DFT results

Zr2ZnN (space group Cmcm) was studied in HISS, where its computed electronic band gap equals 0.00 eV. Within r2SCAN+rVV10, LaPbS2Cl (space group P21/m) is found to have a V/N of 33.0 A^3/atom.